First-principles data

At the DFT-r2SCAN level, the zirconium vanadium oxide ZrVO4 (Pnna) shows a total magnetic moment per atom of 0.2 μB/atom.
At the optB86b-vdW level, the platinum sulfide PtS2 (P-3m1) shows a lowest optical-branch frequency at the BZ center (negative for an imaginary mode) of 290.3 cm⁻¹.
According to DFT-PBEsol, a 2D slab of platinum telluride PtTe2 has a mean 2D Young's modulus of 60.83 N/m.
At the DFT-PBE level, intermetallic CrAl3 (Pm-3m) (fixed CrIr3 cell) shows a mean nearest-neighbour distance of 2.698 Å and an average of the 12 shortest interatomic distances from the Al site of 2.698 Å.
According to WC, CdZnGeO4 (Imma) (remark: doubtful) has a directionally averaged hole effective mass (harmonic mean) of 3.073 mₑ.
At the DFT-PBE level, cubic ZrN ((001) biaxial strain, ε = +0.75%) shows a calculated VBM–CBM gap of 0.0 eV. As measured, unstrained ZrN (NaCl type, Fm-3m) has a band gap of 0 eV (a metal, no gap).
According to DFT-PBEsol, the sodium lithium manganese sulfide NaLiMn4S8 (F-43m) has a lattice constant a of 9.900 Å, a density of 3.465 g/cm³, a mean nearest-neighbour distance of 2.336 Å, a smallest first-neighbour distance of sulfur of 2.311 Å and a distance from sulfur to the furthest atom in its first coordination sphere of 2.468 Å.
At the rVV10 level, a 2D slab of GeBi2SeTe3 shows a mean 2D Young's modulus of 66.00 N/m.
At the MACE-MPA-0 (machine-learned potential) level, intermetallic TiNiAl2 (I4/mmm) (+1.5% strain applied along the [001] axis) shows a lowest optical-branch frequency at the BZ center (negative for an imaginary mode) of 147.8 cm⁻¹.
At the PBE+D3(BJ) level, the tungsten molybdenum sulfide W3MoS8 (P-6m2) ((0001) biaxial strain, ε = -1.5%) shows a lattice strain Δd/d0 of the (0001) planes of 0.498 %.
At the PBE+D3(BJ) level, cotunnite-type CaH2 (Pnma) (remark: doubtful: the result may have an error that comes from the set-up or the analysis) shows an effective mass of electrons of 0.77 mₑ.
At the WC level, the tantalum nitride TaN (P63/mmc) (fixed MoN cell) shows a D(E) averaged from about 0.2 eV below to about 0.2 eV above EF of 0.274 states/eV per atom.